DFT results

## Rh₅Co (space group P3̄m1, trigonal)
vdW-DF-cx results
magnetization M: 0.31 μB/atom

## BaSrRhH₅ (space group Imm2, orthorhombic), -2.4% uniaxial deformation along [100]
SevenNet-l3i5 (machine-learned potential) results
volume per atom: 15.0 A^3/atom

## HfFePtSi₂ (space group I4̄m2, tetragonal)
PBEsol results
E_f: -0.79 eV per atom

## TiGeO₄ (space group I4̄m2, tetragonal), lattice fixed to that of TiVO₄
r2SCAN results
theoretical band-gap energy: 2.79 eV